Calculated properties

Within PBEsol, the band of the antisymmetric Si-H stretch of SiH3 bonded to Si (one mode per cell) at the reacting site after the step Si2H6(g) → SiH3* + SiH3* (at neighbouring atoms of two dimers in one row (bare Si and bare Ge)) on Si(001)-(2×1) slab with the remaining surface sites passivated by hydrogen (2.4 nm² cell) (remark: not checked against measurements; the product may have lower forms) is found to have an out-of-plane IR intensity per cell of 7.6 km/mol.

Within r2SCAN+rVV10, the band of the symmetric C-H stretch of CH3 bonded to Si (one mode per cell) at the reacting site after the step SiH3CH3(g) → SiH2CH3* + H* (at two bonded surface atoms (bare Ge and bare Ge)) on Ge(110) with adsorbed H covering the rest of the surface (1.4 nm² cell) (remark: not checked against measurements; this method's intensities are noisy on Si and Ge, and weak ones by twofold or more; the product may have lower forms) is found to have an out-of-plane IR intensity per cell of 1.7 km/mol.

Within r2SCAN+rVV10, the band of the symmetric stretch of H bonded to two Ga (mixed with the antisymmetric stretch of H bonded to two Ga; one mode per cell) at the reacting site after the step H2O(g) → OH* + H* (at an adatom and the nearest rest atom (bare Ga and bare Ga)) on clean GaN(0001)-2×2 with Ga adatoms (1.0 nm² cell) (remark: not checked against measurements; the product may have lower forms) is found to have an out-of-plane IR intensity per cell of 0.9 km/mol.

The band of the twist of CH2 bonded to two C (one mode per cell) at the reacting site after the step O-H* + Si(nPr)Cl3 → O-Si(nPr)Cl2* + HCl on α-cristobalite SiO2(101) with a single-silanol density of 4.9 nm⁻² (1.6 nm² cell) was studied in PBEsol (remark: not checked against measurements; the product may have lower forms; rough, from few k-points), where its IR band intensity per simulation cell (sum over both field directions parallel to the surface) equals 0.3 km/mol.

Within rev-vdW-DF2, the band of the umbrella of CH3 bonded to Si (2 modes per cell) at the reacting site after the step O-H* + SiMe2(NMe2)2 → O-SiMe2(NMe2)* + HNMe2 on hydroxylated α-Al2O3(0001) with a bridging OH density of 15.3 nm⁻² (1.4 nm² cell) (remark: not checked against measurements; the product may have lower forms) is found to have an out-of-plane IR intensity per cell of 17 km/mol.

Within r2SCAN+rVV10, the band of the wag of CH2 bonded to C and Si (mixed with the rock of CH3 bonded to C; one mode per cell) at the reacting site after the step N-H* + Si(nPr)Cl3 → N-Si(nPr)Cl2* + HCl on β-Si3N4(0001) with 6.0 NH2/nm² and 6.0 NH/nm² (1.5 nm² cell) (remark: not checked against measurements; the product may have lower forms) is found to have an out-of-plane IR intensity per cell of 0.4 km/mol.

The band of the Mg-O stretch of OH bonded to three Mg (2 modes per cell) at the reacting site after the step O-H* + MoO2Cl2 → O-MoO2Cl* + HCl on hydroxylated MgO(111), with 13.1 bridging OH per nm² (0.9 nm² cell) was studied in rev-vdW-DF2 (remark: not checked against measurements; the product may have lower forms; less sure, as it couples to atoms that were held), where its out-of-plane IR intensity per cell equals 0.9 km/mol.

The band of the skeletal bend at C bonded to As and three C (mixed with the rock of CH3 bonded to C; the 3rd highest in wavenumber of 3 such; 2 modes per cell) at the reacting site after the step AsH2C(CH3)3(g) → AsHC(CH3)3* + H* (at two bonded surface atoms (bare Al and bare As)) on clean AlAs(110) (1.4 nm² cell) was studied in PBEsol (remark: not checked against measurements; the product may have lower forms), where its out-of-plane IR intensity per cell equals 0.3 km/mol.

The band of the symmetric C-H stretch of CH2 bonded to C and S (one mode per cell) at the reacting site after the step OH* + EtSH → SEt* + H2O on HfO2(-111) (monoclinic, hydroxylated, terminal OH 2.3/nm², bridging OH 2.3/nm²) (1.3 nm² cell) was studied in PBEsol (remark: not checked against measurements; the product may have lower forms; rough, from few k-points), where its IR band intensity per simulation cell (sum over both field directions parallel to the surface) equals 3.5 km/mol.

Within rev-vdW-DF2, the band of the bend of OH bonded to two Zr (the lower in wavenumber of 2 such; 3 modes per cell) on hydroxylated (-111) facet of monoclinic ZrO2 holding 2.3 H2O molecules per nm² alongside 2.3 terminal and 2.3 bridging OH groups per nm² (1.3 nm² cell) (remark: not checked against measurements) is found to have an out-of-plane IR intensity per cell of 160 km/mol.

The band of the antisymmetric deformation of CH3 bonded to O (2 modes per cell) at the reacting site before the step OMe* + H* → MeOH (earlier: MeOH dissociates at a bond to H) on Ru(0001) with no preadsorbed species (1.0 nm² cell) was studied in rev-vdW-DF2 (remark: not checked against measurements), where its out-of-plane IR intensity per cell equals 0.0 km/mol.

Within PBEsol, the band of the N-C stretch of CH3 bonded to N (mixed with the C-C stretch of CH3 bonded to C; the 2nd highest in wavenumber of 3 such; one mode per cell) at the reacting site after the step N-H* + Hf(NEtMe)4 → N-Hf(NEtMe)3* + HNEtMe on (10-10) face of AlN whose topmost Al atoms each carry one NH2 and whose topmost N atoms each carry one H (0.9 nm² cell) (remark: not checked against measurements; the product may have lower forms) is found to have an out-of-plane IR intensity per cell of 2.6 km/mol.